Relaxed structures from a DFT study of Si on B's site at the B core of the 30° Shockley partial in BAs (F-43m)

They can include metastable forms and reference structures, such as a clean host or a free molecule. Learned potentials proposed many of the starting structures, and made any amorphous part.

The defect in the perfect supercell (As288B287Si, charge +1), relaxed in r2SCAN:
576
Lattice="17.5808 -16.5754 0 17.5808 16.5754 0 0 0 13.5337" pbc="T T T"
As 17.582 -14.501 0
B 19.535 -13.814 0
As 13.674 -11.736 0
As 19.532 -11.742 0.001
B 21.485 -11.054 0.001
B 15.628 -11.048 0
As 9.767 -8.976 0
As 15.626 -8.977 0
As 21.479 -8.983 0.002
B 11.72 -8.287 0
B 17.579 -8.288 0
B 23.432 -8.294 0.004
As 11.72 -6.215 0
As 17.576 -6.216 0
As 23.403 -6.218 0.016
B 7.816 -5.525 0
B 13.673 -5.526 0
B 19.527 -5.525 0.001
B 25.346 -5.52 0.033
As 7.815 -3.454 0
As 13.673 -3.455 0
As 19.529 -3.453 0
As 25.382 -3.444 0.001
As 31.264 -3.444 0.008
B 3.91 -2.763 0
B 9.768 -2.764 0
B 15.626 -2.764 0
B 21.482 -2.76 0.001
B 27.327 -2.718 0.033
As 3.909 -0.691 0
As 9.768 -0.693 0
As 15.627 -0.693 0
As 21.484 -0.688 0
As 27.337 -0.654 0.016
As 33.214 -0.685 0.001
B 0.005 0.002 0.001
B 5.862 -0.002 0
B 11.721 -0.004 0
B 17.58 -0.001 0
B 23.437 0.004 0.001
B 29.304 0.012 0.004
As 5.86 2.068 0
As 11.722 2.067 0
As 17.581 2.07 0
As 23.439 2.076 0
As 29.302 2.082 0.002
B 7.814 2.756 0.001
B 13.675 2.756 0
B 19.534 2.762 0
B 25.392 2.769 0.001
B 31.257 2.768 0.001
As 7.81 4.826 0.001
As 13.678 4.825 0.001
As 19.536 4.834 0
As 25.393 4.84 0
B 9.766 5.515 0.001
B 15.63 5.52 0
B 21.488 5.526 0
B 27.347 5.528 0
As 9.762 7.586 0.008
As 15.635 7.592 0.001
As 21.49 7.598 0
B 11.734 8.235 0.021
B 17.587 8.287 0
B 23.443 8.289 0
As 17.591 10.358 0.001
As 23.444 10.36 0
B 13.728 11.055 0.021
B 19.541 11.051 0
As 19.539 13.123 0
B 15.637 13.817 0.001
As 11.819 10.29 0.164
B 16.605 -13.811 1.692
As 16.603 -11.74 1.692
As 22.462 -11.744 1.692
B 18.556 -11.051 1.692
B 12.697 -11.047 1.692
As 12.697 -8.976 1.692
As 18.553 -8.979 1.693
As 24.412 -8.983 1.694
B 8.791 -8.286 1.692
B 14.65 -8.287 1.692
B 20.505 -8.289 1.694
As 8.792 -6.215 1.691
As 14.648 -6.216 1.692
As 20.496 -6.217 1.697
As 26.364 -6.222 1.7
B 10.744 -5.525 1.691
B 16.601 -5.526 1.692
B 22.443 -5.523 1.704
B 28.317 -5.52 1.741
As 4.886 -3.453 1.692
As 10.744 -3.454 1.691
As 16.602 -3.455 1.692
As 22.456 -3.451 1.694
As 28.328 -3.444 1.7
B 6.839 -2.764 1.692
B 12.697 -2.764 1.691
B 18.554 -2.762 1.692
B 24.41 -2.757 1.696
B 30.282 -2.756 1.697
As 0.981 -0.689 1.692
As 6.838 -0.693 1.692
As 12.698 -0.693 1.691
As 18.556 -0.691 1.692
As 24.412 -0.684 1.694
As 30.28 -0.683 1.694
B 2.933 0 1.692
B 8.791 -0.004 1.692
B 14.651 -0.004 1.691
B 20.508 0.001 1.692
B 26.362 0.02 1.704
B 32.235 0.004 1.693
As 2.931 2.071 1.692
As 8.79 2.067 1.692
As 14.652 2.067 1.692
As 20.51 2.073 1.692
As 26.367 2.087 1.697
As 32.233 2.076 1.692
B 4.884 2.76 1.692
B 10.744 2.756 1.692
B 16.605 2.759 1.692
B 22.463 2.765 1.692
B 28.323 2.769 1.694
As 10.745 4.826 1.694
As 16.607 4.831 1.692
As 22.465 4.836 1.692
As 28.324 4.84 1.692
B 6.835 5.521 1.693
B 12.704 5.502 1.7
B 18.56 5.524 1.692
B 24.417 5.528 1.692
As 12.712 7.565 1.711
As 18.562 7.595 1.692
As 24.419 7.599 1.691
B 8.786 8.282 1.697
B 14.66 8.281 1.695
B 20.515 8.288 1.692
As 14.686 10.357 1.711
As 20.517 10.36 1.692
B 16.628 11.052 1.7
B 22.468 11.051 1.691
As 16.613 13.124 1.694
B 18.564 13.815 1.692
As 17.582 -14.502 3.384
B 19.535 -13.813 3.384
As 13.673 -11.739 3.384
As 19.533 -11.741 3.384
B 21.486 -11.052 3.384
B 15.627 -11.05 3.384
As 9.767 -8.976 3.383
As 15.625 -8.978 3.384
As 21.483 -8.98 3.384
B 11.72 -8.287 3.383
B 17.578 -8.288 3.384
B 23.437 -8.289 3.385
As 11.72 -6.215 3.383
As 17.574 -6.216 3.385
As 23.433 -6.217 3.386
B 7.816 -5.525 3.383
B 13.672 -5.526 3.383
B 19.525 -5.525 3.387
B 25.387 -5.523 3.387
As 7.815 -3.454 3.383
As 13.673 -3.455 3.383
As 19.529 -3.453 3.384
As 25.391 -3.451 3.384
As 31.26 -3.45 3.386
B 3.911 -2.762 3.384
B 9.768 -2.764 3.383
B 15.626 -2.765 3.383
B 21.482 -2.76 3.385
B 27.343 -2.756 3.387
As 3.909 -0.691 3.384
As 9.768 -0.694 3.383
As 15.627 -0.694 3.383
As 21.484 -0.688 3.384
As 27.346 -0.682 3.386
As 33.211 -0.688 3.384
B 0.003 0.002 3.384
B 5.862 -0.001 3.384
B 11.721 -0.004 3.383
B 17.58 -0.002 3.383
B 23.436 0.004 3.385
B 29.301 0.005 3.385
As 5.861 2.07 3.384
As 11.722 2.066 3.384
As 17.582 2.07 3.383
As 23.439 2.076 3.384
As 29.301 2.077 3.384
B 7.814 2.759 3.384
B 13.677 2.752 3.386
B 19.534 2.762 3.383
B 25.39 2.771 3.386
B 31.255 2.765 3.384
As 7.813 4.83 3.384
As 13.68 4.82 3.388
As 19.536 4.834 3.383
As 25.393 4.841 3.385
B 9.767 5.519 3.384
B 15.631 5.519 3.385
B 21.488 5.526 3.383
B 27.347 5.529 3.384
As 9.766 7.591 3.386
As 15.636 7.591 3.386
As 21.491 7.598 3.383
B 11.721 8.28 3.388
B 17.588 8.286 3.385
B 23.443 8.29 3.383
As 11.725 10.356 3.409
As 17.597 10.359 3.388
As 23.445 10.361 3.383
B 13.681 11.053 3.388
B 19.545 11.051 3.386
As 19.54 13.123 3.384
B 15.633 13.815 3.384
B 16.605 -13.812 5.075
As 16.603 -11.74 5.075
As 22.463 -11.743 5.075
B 18.557 -11.05 5.075
B 12.697 -11.049 5.075
As 12.696 -8.977 5.075
As 18.554 -8.979 5.075
As 24.415 -8.981 5.075
B 8.791 -8.286 5.075
B 14.649 -8.287 5.075
B 20.507 -8.288 5.075
As 8.791 -6.215 5.075
As 14.647 -6.216 5.075
As 20.504 -6.216 5.075
As 26.367 -6.218 5.075
B 10.744 -5.525 5.075
B 16.598 -5.526 5.075
B 22.458 -5.524 5.075
B 28.32 -5.522 5.075
As 4.887 -3.453 5.075
As 10.744 -3.454 5.075
As 16.601 -3.454 5.075
As 22.46 -3.452 5.075
As 28.325 -3.449 5.075
B 6.84 -2.763 5.075
B 12.697 -2.765 5.075
B 18.554 -2.762 5.075
B 24.413 -2.759 5.075
B 30.279 -2.758 5.075
As 0.98 -0.69 5.075
As 6.839 -0.692 5.075
As 12.698 -0.694 5.075
As 18.555 -0.691 5.075
As 24.415 -0.687 5.075
As 30.279 -0.686 5.075
B 2.933 0 5.075
B 8.792 -0.003 5.075
B 14.652 -0.007 5.075
B 20.507 0.002 5.075
B 26.367 0.006 5.075
B 32.233 0.003 5.075
As 2.931 2.072 5.075
As 8.791 2.068 5.075
As 14.654 2.062 5.075
As 20.51 2.073 5.075
As 26.369 2.078 5.075
As 32.232 2.075 5.075
B 4.884 2.761 5.075
B 10.745 2.757 5.075
B 16.606 2.758 5.075
B 22.462 2.765 5.075
B 28.323 2.767 5.075
As 10.745 4.829 5.075
As 16.609 4.829 5.075
As 22.464 4.837 5.075
As 28.324 4.838 5.075
B 6.836 5.522 5.075
B 12.7 5.516 5.075
B 18.561 5.523 5.075
B 24.416 5.531 5.075
As 12.703 7.588 5.075
As 18.564 7.595 5.075
As 24.418 7.601 5.075
B 8.787 8.286 5.075
B 14.655 8.285 5.075
B 20.516 8.288 5.075
As 14.661 10.358 5.075
As 20.521 10.36 5.075
B 16.614 11.052 5.075
B 22.471 11.051 5.075
As 16.61 13.123 5.075
B 18.563 13.814 5.075
As 11.725 10.356 6.741
As 17.582 -14.502 6.766
B 19.535 -13.813 6.766
As 13.673 -11.739 6.766
As 19.533 -11.741 6.766
B 21.486 -11.052 6.766
B 15.627 -11.05 6.766
As 9.767 -8.976 6.767
As 15.625 -8.978 6.766
As 21.483 -8.98 6.766
B 11.72 -8.287 6.767
B 17.578 -8.288 6.766
B 23.436 -8.289 6.765
As 11.72 -6.215 6.767
As 17.574 -6.216 6.765
As 23.433 -6.217 6.764
B 7.816 -5.525 6.767
B 13.672 -5.526 6.767
B 19.525 -5.525 6.764
B 25.387 -5.523 6.763
As 7.815 -3.454 6.767
As 13.673 -3.455 6.767
As 19.529 -3.453 6.766
As 25.391 -3.451 6.766
As 31.26 -3.45 6.764
B 3.911 -2.762 6.766
B 9.768 -2.764 6.767
B 15.626 -2.765 6.767
B 21.482 -2.76 6.765
B 27.343 -2.756 6.763
As 3.909 -0.691 6.766
As 9.768 -0.694 6.767
As 15.627 -0.694 6.767
As 21.484 -0.688 6.766
As 27.346 -0.682 6.764
As 33.211 -0.688 6.766
B 0.003 0.002 6.766
B 5.862 -0.001 6.767
B 11.721 -0.004 6.767
B 17.58 -0.002 6.767
B 23.436 0.004 6.765
B 29.301 0.005 6.765
As 5.861 2.07 6.766
As 11.722 2.066 6.766
As 17.582 2.07 6.767
As 23.439 2.076 6.766
As 29.301 2.077 6.766
B 7.814 2.759 6.766
B 13.677 2.752 6.764
B 19.534 2.762 6.767
B 25.39 2.771 6.764
B 31.255 2.765 6.766
As 7.813 4.83 6.766
As 13.681 4.82 6.762
As 19.536 4.834 6.767
As 25.393 4.841 6.765
B 9.767 5.519 6.766
B 15.631 5.519 6.765
B 21.488 5.526 6.767
B 27.347 5.529 6.766
As 9.766 7.591 6.764
As 15.636 7.591 6.763
As 21.491 7.598 6.767
B 11.721 8.28 6.762
B 17.588 8.286 6.765
B 23.443 8.29 6.767
As 17.597 10.359 6.762
As 23.445 10.361 6.767
B 13.681 11.053 6.762
B 19.545 11.051 6.764
As 19.54 13.123 6.766
B 15.633 13.815 6.766
B 22.442 -5.523 8.446
B 28.317 -5.52 8.409
B 26.362 0.02 8.447
As 12.712 7.565 8.439
As 14.686 10.357 8.439
B 16.605 -13.811 8.458
As 16.603 -11.74 8.458
As 22.462 -11.744 8.458
B 18.556 -11.051 8.458
B 12.697 -11.047 8.458
As 12.697 -8.976 8.458
As 18.553 -8.979 8.457
As 24.412 -8.983 8.456
B 8.791 -8.286 8.459
B 14.65 -8.287 8.458
B 20.505 -8.289 8.456
As 8.792 -6.215 8.459
As 14.648 -6.216 8.458
As 20.496 -6.217 8.453
As 26.364 -6.222 8.45
B 10.744 -5.525 8.459
B 16.601 -5.526 8.458
As 4.886 -3.453 8.459
As 10.744 -3.454 8.459
As 16.602 -3.455 8.458
As 22.456 -3.451 8.456
As 28.328 -3.444 8.45
B 6.839 -2.764 8.459
B 12.697 -2.764 8.459
B 18.554 -2.762 8.458
B 24.41 -2.757 8.454
B 30.282 -2.756 8.453
As 0.981 -0.689 8.458
As 6.838 -0.693 8.458
As 12.698 -0.693 8.459
As 18.556 -0.691 8.458
As 24.412 -0.683 8.456
As 30.28 -0.683 8.456
B 2.933 0 8.458
B 8.791 -0.004 8.458
B 14.651 -0.004 8.459
B 20.508 0.001 8.458
B 32.235 0.004 8.457
As 2.931 2.071 8.458
As 8.79 2.067 8.458
As 14.652 2.067 8.458
As 20.51 2.073 8.458
As 26.367 2.087 8.453
As 32.233 2.076 8.458
B 4.884 2.76 8.458
B 10.744 2.756 8.458
B 16.605 2.759 8.459
B 22.463 2.765 8.458
B 28.323 2.769 8.456
As 10.745 4.826 8.456
As 16.607 4.831 8.458
As 22.465 4.836 8.458
As 28.324 4.84 8.458
B 6.835 5.521 8.457
B 12.704 5.502 8.45
B 18.56 5.524 8.459
B 24.417 5.528 8.458
As 18.562 7.595 8.458
As 24.419 7.599 8.459
B 8.786 8.282 8.453
B 14.66 8.281 8.455
B 20.514 8.288 8.459
As 20.517 10.36 8.458
B 16.628 11.052 8.45
B 22.468 11.051 8.459
As 16.613 13.124 8.456
B 18.564 13.815 8.458
As 11.819 10.29 9.986
As 17.582 -14.501 10.15
B 19.535 -13.814 10.15
As 13.674 -11.736 10.15
As 19.532 -11.742 10.149
B 21.485 -11.054 10.149
B 15.628 -11.048 10.15
As 15.626 -8.977 10.15
As 21.479 -8.983 10.148
B 17.579 -8.288 10.15
B 23.432 -8.294 10.146
As 17.576 -6.216 10.15
As 23.403 -6.218 10.134
B 19.527 -5.525 10.149
B 25.346 -5.52 10.117
As 19.529 -3.453 10.15
As 25.382 -3.444 10.149
As 31.264 -3.444 10.142
B 21.482 -2.76 10.149
B 27.327 -2.718 10.117
As 21.484 -0.688 10.15
As 27.337 -0.654 10.134
As 33.214 -0.685 10.149
B 0.005 0.002 10.149
B 23.437 0.004 10.149
B 29.304 0.012 10.146
As 5.86 2.068 10.15
As 23.439 2.076 10.15
As 29.302 2.082 10.148
B 7.814 2.756 10.149
B 25.392 2.769 10.149
B 31.257 2.768 10.149
As 7.81 4.826 10.149
As 13.678 4.825 10.149
As 25.393 4.84 10.15
B 9.766 5.515 10.149
B 15.63 5.52 10.15
B 27.347 5.528 10.15
As 9.762 7.586 10.142
As 15.635 7.592 10.149
B 11.734 8.235 10.129
B 17.587 8.287 10.15
As 17.591 10.358 10.149
B 13.728 11.055 10.129
B 15.637 13.817 10.149
As 9.767 -8.976 10.15
B 11.72 -8.287 10.15
As 11.72 -6.215 10.15
B 7.816 -5.525 10.15
B 13.673 -5.526 10.15
As 7.815 -3.454 10.15
As 13.673 -3.455 10.15
B 3.91 -2.763 10.15
B 9.768 -2.764 10.15
B 15.626 -2.764 10.15
As 3.909 -0.691 10.15
As 9.768 -0.693 10.15
As 15.627 -0.693 10.15
B 5.862 -0.002 10.15
B 11.721 -0.004 10.15
B 17.58 -0.001 10.15
As 11.722 2.067 10.15
As 17.581 2.07 10.15
B 13.675 2.756 10.15
B 19.534 2.762 10.15
As 19.536 4.834 10.15
B 21.488 5.526 10.15
As 21.49 7.598 10.15
B 23.443 8.289 10.15
As 23.444 10.36 10.15
B 19.541 11.051 10.15
As 19.539 13.123 10.15
B 16.609 -13.806 11.842
As 22.455 -11.752 11.842
As 16.605 -11.737 11.842
B 12.697 -11.048 11.842
B 18.558 -11.049 11.842
As 12.697 -8.977 11.842
As 18.554 -8.978 11.842
As 24.391 -9.009 11.842
B 8.791 -8.286 11.842
B 14.65 -8.287 11.842
B 20.507 -8.288 11.842
As 26.175 -6.285 11.842
As 8.792 -6.215 11.842
As 14.649 -6.216 11.842
As 20.5 -6.216 11.842
B 10.744 -5.525 11.842
B 16.601 -5.526 11.842
B 22.451 -5.523 11.842
Si 28.323 -5.524 11.842
As 4.886 -3.453 11.842
As 10.744 -3.454 11.842
As 16.602 -3.454 11.842
As 22.456 -3.451 11.842
As 28.324 -3.245 11.842
B 6.839 -2.763 11.842
B 12.697 -2.764 11.842
B 18.555 -2.763 11.842
B 24.408 -2.756 11.842
B 30.318 -2.719 11.842
As 0.979 -0.69 11.842
As 6.838 -0.692 11.842
As 12.698 -0.693 11.842
As 18.556 -0.691 11.842
As 24.412 -0.683 11.842
As 30.298 -0.655 11.842
B 2.932 -0.002 11.842
B 8.791 -0.003 11.842
B 14.651 -0.004 11.842
B 20.509 0.001 11.842
B 26.364 0.012 11.842
B 32.248 0.018 11.842
As 2.928 2.068 11.842
As 8.791 2.068 11.842
As 14.652 2.067 11.842
As 20.51 2.073 11.842
As 26.368 2.083 11.842
As 32.239 2.085 11.842
B 4.881 2.755 11.842
B 10.744 2.757 11.842
B 16.605 2.759 11.842
B 22.463 2.765 11.842
B 28.324 2.768 11.842
As 10.745 4.828 11.842
As 16.607 4.831 11.842
As 22.465 4.836 11.842
As 28.324 4.839 11.842
B 6.826 5.503 11.842
B 12.7 5.514 11.842
B 18.559 5.524 11.842
B 24.417 5.528 11.842
As 12.709 7.585 11.842
As 18.562 7.596 11.842
As 24.419 7.599 11.842
B 8.763 8.236 11.842
B 14.659 8.281 11.842
B 20.514 8.288 11.842
As 14.666 10.353 11.842
As 20.517 10.36 11.842
B 16.615 11.051 11.842
B 22.468 11.051 11.842
As 16.61 13.123 11.842
B 18.562 13.813 11.842
